Calculated properties

Sn2TiBiO6 [Fm-3m]; DFT (PBEsol); electronic DOS in a window of about ±0.2 eV centered on the Fermi energy: 0.203 states/eV per atom
B2 MgAu, 15 GPa; DFT-LDA; electronic DOS in a window of about ±0.2 eV centered on the Fermi energy: 0.260 states/eV per atom; average vF: 13.72 10⁵ m/s
ordered Sn0.25Ge0.75 [P3m1], ε_biax = +1.6% in the (0001) plane, all other strains zero; DFT-LDA; electronic DOS in a window of about ±0.2 eV centered on the Fermi energy: 0.063 states/eV per atom; strain energy: 5.955 meV atom⁻¹; mean biaxial stress (tension positive): 2.369 GPa
Ta3TiVC5 [I4mm]; SCAN; electronic DOS in a window of about ±0.2 eV centered on the Fermi energy: 0.391 states/eV per atom